aminated m-HfO2(001) surface with bridging NH2 and bridging OH coverages of 3.8 and 3.8 nm⁻², respectively, C atom (in C2H3O2; bonded to 3 H and C) of reacted acetic acid (split into C2H3O2 (on Hf) and H (on N)), adsorbed at a surface density of 0.95 × 10¹⁴ per cm²
functional: HSE06 ΔSCF on r²SCAN+rVV10 geometries
remark: its lab check passed, but had no case like this; the surface is metastable, as it has a lower form; other products may be lower
C 1s XPS peak position on a binding-energy scale zeroed at the adsorbate-free surface's vacuum level and calibrated with one measured line: 289.74 eV

clean (100) surface of silicon with p(2×2) ordering of buckled dimers, C atom (bonded to 3 H and N) of intact adsorbed MeNH2, adsorbed at a surface density of 0.85 × 10¹⁴ per cm²
functional: HSE06 ΔSCF on r²SCAN+rVV10 geometries
C 1s XPS peak position on a binding-energy scale zeroed at the adsorbate-free surface's vacuum level and calibrated with one measured line: 291.73 eV

dried a-SiO2 with strained, exposed Si atoms and 1.4 free OH groups per nm², C atom (bonded to 3 H and C) of intact adsorbed butanal, adsorbed at a surface density of 0.69 × 10¹⁴ per cm²
functional: HSE06 ΔSCF on r²SCAN+rVV10 geometries
remark: its lab check passed, but had no case like this; one small patch, and a learned potential made the glass; the surface is metastable, as it has a lower form; at best metastable, as a reacted form is lower
C 1s XPS peak position on a binding-energy scale zeroed at the adsorbate-free surface's vacuum level and calibrated with one measured line: 291.17 eV

a-Si3N4 with 4.3 NH2 sites and 4.3 NH sites per nm² of surface, C atom (in C6H18HfN3; bonded to 3 H and N; one of 6 alike) of the adsorbed product of the step N-H* + Hf(NMe2)4 → N-Hf(NMe2)3* + HNMe2, adsorbed at a surface density of 0.86 × 10¹⁴ per cm²
functional: HSE06 ΔSCF on r²SCAN+rVV10 geometries
remark: its lab check passed, but had no case like this; one small patch, and a learned potential made the glass; the surface is metastable, as it has a lower form; the product may have lower forms
C 1s XPS peak position on a binding-energy scale zeroed at the adsorbate-free surface's vacuum level and calibrated with one measured line: 289.93 eV

α-Al2O3 (0001) (hydroxylated, bridging OH: 15.3 nm⁻²), C atom (bonded to 3 H and Al; one of 2 alike) of intact adsorbed AlMe2F, adsorbed at a surface density of 0.73 × 10¹⁴ per cm²
functional: PBEsol ΔSCF on r²SCAN+rVV10 geometries
remark: its lab check passed, but had no case like this
C 1s XPS peak position on a binding-energy scale zeroed at the adsorbate-free surface's vacuum level and calibrated with one measured line: 287.75 eV

gaseous N,N-dimethylpropylamine (NMe2Pr), C atom (bonded to 2 H and 2 C), molecule in vacuo
functional: RPBE ΔSCF on r²SCAN+rVV10 geometries
E_B(C 1s) (E_vac = 0, calibrated to one experimental line): 290.42 eV
C 1s XPS peak shift in binding energy, referenced to C with 4 bonded H neighbours in CH4 vapour: -0.42 eV

Mo(110)-(2×1) with 0.5 ML of O in threefold hollow sites, C atom (bonded to 3 H and N; one of 6 alike) of intact adsorbed ZrCp(NMe2)3, adsorbed at a surface density of 0.89 × 10¹⁴ per cm²
functional: r²SCAN ΔSCF on r²SCAN+rVV10 geometries
remark: its lab check passed, but had no case like this; at best metastable, as a reacted form is lower
C 1s core-electron binding energy (CEBE) from E_F on a scale anchored to one measured line: 285.23 eV

Ir(111) surface with a 1/4 ML (2×2) oxygen overlayer in fcc hollow sites, C atom (in C4F5; bonded to 2 F and C, and to Ir of the surface) of reacted hexafluorobutadiene (split into F (on Ir) and C4F5 (on Ir and O)), adsorbed at a surface density of 0.98 × 10¹⁴ per cm²
functional: RPBE ΔSCF on r²SCAN+rVV10 geometries
remark: its lab check passed, but had no case like this; other products may be lower
C 1s core-electron binding energy (CEBE) from E_F on a scale anchored to one measured line: 287.28 eV

TiN(111), with a full layer of O in the places of the next N, and H on one O in three, C atom (bonded to 3 H and Al; one of 3 alike) of intact adsorbed AlMe3, coverage 1.08 per nm²
functional: PBEsol ΔSCF on r²SCAN+rVV10 geometries
remark: its lab check passed, but had no case like this; an idealized termination; the hole is probably overscreened in this small cell
C 1s core-electron binding energy (CEBE) from E_F on a scale anchored to one measured line: 283.64 eV

gaseous isopropanol (iPrOH), C atom (bonded to H, O and 2 C), molecule in vacuo
functional: r²SCAN ΔSCF on r²SCAN+rVV10 geometries
E_B(C 1s) (E_vac = 0, calibrated to one experimental line): 292.25 eV
C 1s XPS peak shift in binding energy, referenced to C with 4 bonded H neighbours in CH4 vapour: 1.41 eV
initial-state component of the C 1s binding energy shift with respect to C coordinated by 4 H atoms in gaseous CH4: 2.02 eV
final-state term of ΔBE(C 1s) vs. gas-phase CH4 (reference C bonded to 4 H): -0.61 eV

pristine Ru(0001), C atom (bonded to H and 2 C, and to Ru of the surface; one of 2 alike) of intact adsorbed pyridine, adsorbed at a surface density of 0.99 × 10¹⁴ per cm²
functional: RPBE ΔSCF on r²SCAN+rVV10 geometries
remark: its lab check passed, but had no case like this
C 1s core-electron binding energy (CEBE) from E_F on a scale anchored to one measured line: 284.24 eV

bare AlN(10-10), C atom (in C2H5S; bonded to 3 H and C) of reacted EtSH (split into C2H5S (on Al) and H (on N)), coverage 1.08 per nm²
functional: PBEsol ΔSCF on r²SCAN+rVV10 geometries
remark: its lab check passed, but had no case like this; other products may be lower
C 1s XPS peak position on a binding-energy scale zeroed at the adsorbate-free surface's vacuum level and calibrated with one measured line: 289.61 eV

InGaZnO4 (amorphous, 6.9 surface OH per nm²), C atom (in a molecule with no bond to the surface; bonded to 3 H and N; one of 2 alike) of intact adsorbed SiMe3(NMe2), adsorbed at a surface density of 0.86 × 10¹⁴ per cm²
functional: PBEsol ΔSCF on r²SCAN+rVV10 geometries
remark: its lab check passed, but had no case like this; one small patch, and a learned potential made the glass; the surface is metastable, as it has a lower form
C 1s XPS peak position on a binding-energy scale zeroed at the adsorbate-free surface's vacuum level and calibrated with one measured line: 290.45 eV

pristine W(110), C atom (in C8H10O2Ru; bonded to 2 H, C and Ru; one of 2 alike) of the adsorbed product of the step Ru(dmbd)(CO)3 → Ru(dmbd)(CO)2* + CO* (dmbd = 2,3-dimethylbutadiene), adsorbed at a surface density of 0.88 × 10¹⁴ per cm²
functional: RPBE ΔSCF on r²SCAN+rVV10 geometries
remark: its lab check passed, but had no case like this; the product may have lower forms
C 1s core-electron binding energy (CEBE) from E_F on a scale anchored to one measured line: 283.38 eV

bare (110) face of NiAl, C atom (bonded to 3 H and Al; one of 2 alike) of intact adsorbed AlHMe2, adsorbed at a surface density of 1.08 × 10¹⁴ per cm²
functional: RPBE ΔSCF on r²SCAN+rVV10 geometries
remark: its lab check passed, but had no case like this; partly dissociated, with a bond stretched by over 18%
C 1s core-electron binding energy (CEBE) from E_F on a scale anchored to one measured line: 283.02 eV

bare CoSi2(111), ending in a Si-Co-Si trilayer, C atom (bonded to 3 H and Pt; 6.3 Å above the adsorbate-free surface's top heavy atom) of intact adsorbed Pt(MeCp)Me3, coverage 0.91 per nm²
functional: r²SCAN ΔSCF on r²SCAN+rVV10 geometries
remark: its lab check passed, but had no case like this; a charge-transfer final state, so the main line may lie higher
C 1s core-electron binding energy (CEBE) from E_F on a scale anchored to one measured line: 284.21 eV

bare RuAl(110), C atom (in C6H18N3Sn; bonded to 3 H and N; C-N 1.47 Å) of reacted Sn(NMe2)4 (split into C6H18N3Sn (on Al and Ru) and C2H6N (on Al and Ru)), coverage 1.00 per nm²
functional: RPBE ΔSCF on r²SCAN+rVV10 geometries
remark: its lab check passed, but had no case like this; other products may be lower
C 1s core-electron binding energy (CEBE) from E_F on a scale anchored to one measured line: 285.15 eV

pristine Cu(100), C atom (bonded to 2 H, O and C) of intact adsorbed EtOH, adsorbed at a surface density of 0.99 × 10¹⁴ per cm²
functional: RPBE ΔSCF on r²SCAN+rVV10 geometries
C 1s core-electron binding energy (CEBE) from E_F on a scale anchored to one measured line: 286.58 eV